1. LiLaAg15Ga8Al7Se32 (space group P1): HSEsol density 5.40 g/cm³, decomposition energy ΔE_d (compound minus competing phases) 31 meV atom⁻¹